Computed values

formula  symmetry  observed  method  theoretical band gap [eV]
MnPtGe  P-62m  -  DFT-r2SCAN  0.00
CsOsCl$_3$  #194  -  DFT-r2SCAN  1.09
Ag$_2$SnTeI$_2$  #160  -  DFT-HSE06  1.40
ZnInSbTe  #31  -  DFT-HSE06  1.06
Rb$_3$NbO$_4$  #31  -  DFT-r2SCAN  3.91
potassium trichloride (KCl$_3$)  #58  -  DFT-r2SCAN  2.92
rubidium lead trifluoride (RbPbF$_3$)  #161  -  DFT-HSE06  5.15
Cs$_2$As$_4$O$_7$  #51  -  DFT-HSE06  4.12
wurtzite MgSe  P63mc  MgSe (zinc blende, F-43m): band gap = 4.05 eV (300 K)  DFT-HSE06  3.69
AgTe  P21/c  AgTe (orthorhombic, Pnma): band gap = 0.73 eV  DFT-HSE06  0.94
GaMoO$_4$  #12  -  DFT-HSE06  1.87
Cs2AgPdI5  Pmm2  -  DFT-HSE06  1.61